DFT results

rev-vdW-DF2 run on BiCrS₂Br₂ [#25], 2D sheet, 1 layer finished: average nearest-neighbor distance = 2.589 angstrom, thickness between the outermost atoms = 6.343 angstrom, unit-cell edge length a = 3.744 angstrom, cell length b = 5.114 angstrom
MACE-MPA-0 (machine-learned potential) run on LaMnSi [#129] finished: mean atomic volume = 21.0 Å^3/atom
PBEsol run on WO2, P substituting for O in a sheet, 12.5% P (remark: doubtful) finished: workfunction = 6.71 eV
PBE run on TaTiO₄ (010) [#65], 6.8 Å film finished: magnetic moment per atom = 0.16 μB per atom
PBE+D3(BJ) run on Hg2SiO4 [Fddd], sheet, 2 layers finished: average nearest-neighbor distance = 1.753 angstrom, thickness between the outermost atoms = 5.011 angstrom, mean interlayer d-spacing = 3.109 angstrom
PBE run on GeSi3 [R3m], Ga substituting for Ge (site 2 of 4), 1 in 12 (remark: doubtful: it includes the strain energy of another functional's geometry) finished: substitution energy = 0.44 eV
PBEsol run on In₅GaTe₆, 2D sheet finished: E_vac − E_CBM = 3.84 eV
r2SCAN run on TaSiAs [#129], neutral Ta(As) center, 24-atom cell finished: average outward movement of the atoms coordinating the defect site = -0.005 angstrom, greatest distance moved by any host atom = 0.092 angstrom
r²SCAN+D3(BJ) run on MoW2VS8 [Pmm2] finished: calculated band gap = 0.00 eV
PBE run on SnSi₂ [#141] (remark: doubtful: it includes the strain energy of another functional's geometry) finished: formation energy = 0.17 eV/atom
PBE+D3(BJ) run on beta-Ge₃N₄ [#176], Se(N) center (site 1 of 2), 1 in 16 finished: calculated widest gap in the density of states around E_F = 1.621 eV, calculated energy of the lowest unoccupied state relative to the highest occupied state = 0.000 eV
PBE+D3(BJ) run on Hf₃SSe₄Te [#156], Br(Te) center, 1 in 4 finished: unit-cell edge length a = 3.710 angstrom, unit-cell edge length c = 18.41 angstrom, average distance from the dopant site to its 3 nearest neighbors = 2.765 angstrom, change in average atomic volume = -0.406 %
PBE+D3(BJ) run on TlGa3Ge4Te4 [Cm] finished: formation energy = -0.14 eV/atom
LDA run on InGaAlSb₂As [#6] finished: calculated energy of the lowest unoccupied state relative to the highest occupied state = 0.121 eV
r2SCAN run on C15 SrPt₂, neutral V(Sr) center, 24-atom cell, Pt-rich finished: E_f = -0.76 eV
PBE+D3(BJ) run on HfSSe [#11], 2D sheet, 2 layers finished: calculated lowest direct bandgap = 0.716 eV